Simulation summary

amorphous multicomponent oxide with In, Ga and Zn cations in a mole ratio of 4:1:1, In atom (bonded to 5 O; 3.24 Å from the defect) at an O vacancy holding two H (charge +2; as one H on metal and a hydroxyl; the missing O was bonded to 2 In, 1 Ga and 1 Zn; nearest metals In at 1.6 Å, Ga at 2.4 Å, In at 2.5 Å, Zn at 2.8 Å and In at 3.7 Å) by r2SCAN meta-GGA (remark: such values missed their lab check, which had only other elements; a learned potential made the glass; the sign means little, as η is near 1) -> ¹¹⁵In quadrupolar coupling constant C_Q -214 MHz, asymmetry parameter η of the electric field gradient tensor 0.95
amorphous InGaZnO4 with a low mass density of 5.53 g cm⁻³, In atom (bonded to 6 O; 3.49 Å from the defect) at interstitial H (charge -1; as H on metal; nearest metals Zn at 1.6 Å, Ga at 2.0 Å, Zn at 3.0 Å, Zn at 3.1 Å and In at 3.2 Å) by HSE06 on r2SCAN geometries (remark: such values missed their lab check, which had only other elements; a learned potential made the glass; usually not the lowest form at this charge) -> ¹¹⁵In quadrupolar coupling constant C_Q 236 MHz
amorphous In-Ga oxide (In:Ga = 3:1), In atom (bonded to 5 O at 2.04 to 2.25 Å) (the lower in coupling of 2 such), defect-free, quenched sample 1 by r2SCAN with semicore states (remark: such values missed their lab check, which had only other elements; a learned potential made the glass; the sign means little, as η is near 1) -> ¹¹⁵In quadrupolar coupling constant C_Q 243 MHz
amorphous multicomponent oxide with In, Ga and Zn cations in a mole ratio of 2:1:3, In atom (bonded to 6 O; 3.44 Å from the defect) at interstitial H (charge -1; as a hydroxyl; nearest metals Zn at 2.4 Å, Zn at 2.6 Å, In at 2.7 Å, In at 2.7 Å and Zn at 2.8 Å) by HSE06 on r2SCAN geometries (remark: such values missed their lab check, which had only other elements; a learned potential made the glass; it may ionize in a larger cell; metals trap two of the electrons, and in HSE06 such forms are almost never as stable as charge +1; includes a lasting rearrangement of the glass) -> ¹¹⁵In quadrupolar coupling constant C_Q 144 MHz
glassy In2O3, In atom (bonded to 5 O; 3.95 Å from the defect) at an O vacancy holding one H (charge -1; as H on metal; the missing O was bonded to 3 In; nearest metals In at 1.8 Å, In at 1.9 Å, In at 2.2 Å, In at 3.5 Å and In at 3.5 Å) by LAK on r2SCAN geometries (remark: such values missed their lab check, which had only other elements; a learned potential made the glass; it may ionize in a larger cell; metals trap two of the electrons, and in HSE06 such forms are almost never as stable as charge +1) -> ¹¹⁵In quadrupolar coupling constant C_Q 224 MHz
amorphous multicomponent oxide with In, Ga and Zn cations in a mole ratio of 4:2:3, In atom (bonded to 5 O; 3.76 Å from the defect) at an O vacancy (charge +2; the missing O was bonded to 1 Ga and 2 Zn; nearest metals Zn at 2.0 Å, Ga at 2.1 Å, Zn at 2.3 Å, In at 3.5 Å and Ga at 3.6 Å) by LAK on r2SCAN geometries (remark: such values missed their lab check, which had only other elements; a learned potential made the glass) -> ¹¹⁵In quadrupolar coupling constant C_Q 261 MHz
amorphous multicomponent oxide with In, Ga and Zn cations in a mole ratio of 3:2:1, In atom (bonded to 6 O at 2.17 to 2.29 Å), defect-free, quenched sample 1 by r2SCAN meta-GGA (remark: such values missed their lab check, which had only other elements; a learned potential made the glass; the sign means little, as η is near 1) -> ¹¹⁵In quadrupolar coupling constant C_Q 80 MHz, asymmetry parameter η of the electric field gradient tensor 0.96
amorphous multicomponent oxide with In, Ga and Zn cations in a mole ratio of 2:1:2, In atom (bonded to 5 O; to 6 O without the defect; 3.65 Å from the defect) at interstitial H (charge -1; as a hydroxyl; nearest metals Zn at 2.6 Å, In at 2.7 Å, In at 2.7 Å, In at 2.8 Å and Zn at 3.0 Å) by LAK on r2SCAN geometries (remark: such values missed their lab check, which had only other elements; a learned potential made the glass; metals trap two of the electrons, and in HSE06 such forms are almost never as stable as charge +1; includes a lasting rearrangement of the glass) -> ¹¹⁵In quadrupolar coupling constant C_Q 94 MHz
amorphous In-Ga oxide (In:Ga = 1:2), In atom (bonded to 5 O and 1 H; to 5 O without the defect; 2.10 Å from the defect) at an O vacancy holding one H (charge -1; as H on metal; the missing O was bonded to 4 In; nearest metals In at 2.0 Å, In at 2.1 Å, In at 2.2 Å, In at 2.8 Å and Ga at 3.3 Å) by HSE06 on r2SCAN geometries (remark: such values missed their lab check, which had only other elements; a learned potential made the glass; metals trap two of the electrons, and in HSE06 such forms are almost never as stable as charge +1) -> ¹¹⁵In quadrupolar coupling constant C_Q -117 MHz
amorphous multicomponent oxide with In, Ga and Zn cations in a mole ratio of 3:1:1, In atom (bonded to 5 O; 3.17 Å from the defect) at an O vacancy holding one H (charge +1; as H on metal; the missing O was bonded to 3 In and 1 Ga; nearest metals Ga at 1.7 Å, In at 2.3 Å, In at 2.6 Å, In at 2.7 Å and In at 3.3 Å) by LAK on r2SCAN geometries (remark: such values missed their lab check, which had only other elements; a learned potential made the glass) -> ¹¹⁵In quadrupolar coupling constant C_Q 227 MHz
amorphous multicomponent oxide with In, Ga and Zn cations in a mole ratio of 2:1:1, In atom (bonded to 6 O at 2.09 to 2.34 Å), defect-free, quenched sample 3 by LAK on r2SCAN geometries (remark: such values missed their lab check, which had only other elements; a learned potential made the glass) -> ¹¹⁵In quadrupolar coupling constant C_Q -254 MHz
amorphous In-Zn mixed oxide with a molar In-to-Zn ratio of 5:1, In atom (bonded to 6 O at 2.07 to 2.34 Å), defect-free, quenched sample 2 by r2SCAN meta-GGA (remark: such values missed their lab check, which had only other elements; a learned potential made the glass) -> ¹¹⁵In quadrupolar coupling constant C_Q 244 MHz, asymmetry parameter η of the electric field gradient tensor 0.52
amorphous multicomponent oxide with In, Ga and Zn cations in a mole ratio of 1:1:2, In atom (bonded to 6 O; 3.50 Å from the defect) at interstitial H (charge -1; as a hydroxyl; nearest metals Zn at 2.4 Å, Zn at 2.4 Å, Zn at 2.5 Å, Ga at 2.8 Å and In at 3.0 Å) by HSE06 on r2SCAN geometries (remark: such values missed their lab check, which had only other elements; a learned potential made the glass; it may ionize in a larger cell; metals trap two of the electrons, and in HSE06 such forms are almost never as stable as charge +1) -> ¹¹⁵In quadrupolar coupling constant C_Q 265 MHz
amorphous multicomponent oxide with In, Ga and Zn cations in a mole ratio of 2:2:1, In atom (bonded to 6 O; 2.46 Å from the defect) at interstitial H (charge +1; as a hydroxyl; nearest metals Ga at 2.4 Å, In at 2.5 Å, Ga at 2.5 Å, Zn at 2.6 Å and Ga at 2.9 Å) by HSE06 on r2SCAN geometries (remark: such values missed their lab check, which had only other elements; a learned potential made the glass) -> ¹¹⁵In quadrupolar coupling constant C_Q -205 MHz
amorphous multicomponent oxide with In, Ga and Zn cations in a mole ratio of 1:3:2, In atom (bonded to 6 O; 2.82 Å from the defect) at an O vacancy holding two H (charge +2; as one H on metal and a hydroxyl; the missing O was bonded to 1 In, 1 Ga and 2 Zn; nearest metals Ga at 1.7 Å, Zn at 2.1 Å, Zn at 2.3 Å, In at 2.8 Å and Ga at 3.5 Å) by r2SCAN meta-GGA (remark: such values missed their lab check, which had only other elements; a learned potential made the glass) -> ¹¹⁵In quadrupolar coupling constant C_Q 376 MHz, asymmetry parameter η of the electric field gradient tensor 0.40
amorphous multicomponent oxide with In, Ga and Zn cations in a mole ratio of 1:2:1, In atom (bonded to 6 O; to 5 O without the defect; 3.87 Å from the defect) at an O vacancy (charge +2; the missing O was bonded to 2 In and 1 Ga; nearest metals Ga at 2.0 Å, In at 2.0 Å, In at 2.9 Å, In at 3.4 Å and Ga at 3.5 Å) by r2SCAN meta-GGA (remark: such values missed their lab check, which had only other elements; a learned potential made the glass; includes a lasting rearrangement of the glass) -> ¹¹⁵In quadrupolar coupling constant C_Q 201 MHz, asymmetry parameter η of the electric field gradient tensor 0.83